The 121Sb Mössbauer spectrum of Ti2Ni2GaSb [#122] was studied in DFT-r2SCAN, where its isomer shift against InSb (Sb) equals 2.81 mm/s, its quadrupole coupling (Sb) equals -1.20 mm/s, its field gradient Vzz (Sb) equals 2.74 ×10²¹ V/m² and its field gradient's asymmetry (Sb) equals 0.00.
The 121Sb Mössbauer spectrum of La12Fe6Sb [#204] was studied in DFT-r2SCAN, where its isomer shift against InSb (Sb) equals 1.07 mm/s, its quadrupole coupling (Sb) equals -0.79 mm/s, its field gradient Vzz (Sb) equals 1.79 ×10²¹ V/m² and its field gradient's asymmetry (Sb) equals 0.73.